Simulation summary

1. (010)-oriented orthorhombic MoPt₂SiGe₂ surface (Pmc2₁), 9.3 Å thick layer: r2SCAN+rVV10+SOC work function 4.40 eV
2. (100)-oriented tetragonal Ir₂Pt surface (I4/mmm), 5.5 Å thick layer: HSE06 work function 5.17 eV
3. SrCa3Cu4 (P3m1), (11-20) surface, 8.3 Å film: r²SCAN work function 2.97 eV
4. (101)-oriented tetragonal Ta₅RhPt₄ surface (P4/mmm), 11.1 Å thick layer: HSE06 work function 4.60 eV
5. (100)-oriented orthorhombic Ca₂Pd₂Cu surface (Immm), 4.2 Å thick layer: HSE06 work function 3.20 eV
6. (110)-oriented cubic LaYAgZn surface (F4̄3m), 7.7 Å thick layer: r²SCAN work function 3.14 eV
7. (100)-oriented tetragonal TiIrAl₂ surface (I4̄m2), 7.8 Å thick layer: PBEsol work function 4.35 eV
8. (100)-oriented tetragonal PtAg₃ surface (I4/mmm), 6.1 Å thick layer: r²SCAN work function 4.58 eV
9. (112̄0)-oriented rhombohedral LiRuO₃ surface (R3c), 7.5 Å thick layer: PBEsol work function 5.58 eV
10. (101̄0)-oriented hexagonal Ta₂Ni₃Ge surface (P6₃/mmc), 4.2 Å thick layer: r²SCAN work function 4.25 eV
11. (100)-oriented tetragonal Mn₂B surface (I4/mcm), 10.0 Å thick layer: r²SCAN (remark: doubtful) work function 3.49 eV
12. AgAl (P21/m), (001) surface, 13.3 Å film: HSEsol work function 4.54 eV